Simulation summary

AlB2-type HfB$_{2}$ / RPA@r2SCAN / enthalpy of formation: -1.03 eV per atom [lab value: formation enthalpy -336.2 kJ/mol, or -1.161 eV/atom (hexagonal)]
SnGe4Si (Imm2), at 3 GPa / DFT-HSE06 / theoretical band-gap energy: 0.66 eV
InGaAl2N4 (#121), biaxial ε∥ = +1.2%, (001) plane / DFT-r2SCAN / cell parameter a: 4.620 angstrom / unit cell dimension c: 8.935 angstrom / ρ$_{calc}$: 5.129 g/cm3 / mean nearest-neighbour (NN) spacing: 1.950 angstrom / shortest Al–X distance (X in the first shell): 1.916 angstrom / first-shell Al bond distance (max.): 1.916 angstrom
VRuFe$_{4}$ (F-43m) / DFT-PBEsol (remark: doubtful) / second-order elastic constant C$_{44}$: 144.2 GPa / largest atomic spin magnetic moment: 1.322 Bohr magnetons / Poisson's ratio (Hill): 0.269 / polycrystalline P-wave velocity: 6.681 km s⁻¹ / isotropic aggregate V$_{S}$: 3.756 km s⁻¹ / elastic Debye temperature θ$_{D}$: 554.1 K
La2PtCu (Amm2) / DFT-r2SCAN (remark: without LO-TO splitting) / highest optical phonon frequency at Γ: 129 cm-1
Pb$_{2}$MgSnSe$_{4}$ (P2/m) / DFT-PBEsol (remark: without LO-TO splitting) / highest optical phonon frequency at Γ: 183 cm-1
In4Al4NAs7 (R3m), at 2 GPa / HISS / theoretical lowest direct band-gap energy E$_{dir}$: 0.367 eV
Pb$_{4}$CdS$_{3}$Se$_{2}$ (I4mm) / DFT-PBEsol (remark: doubtful: the gap is so narrow that the bands may be crossed or inverted) / theoretical band-gap energy: 0.08 eV